r2SCAN meta-GGA gives Zn substituting for Cu in K2CuNbS4 (Fddd) (1 in 4) an energy of substitution of 0.91 eV.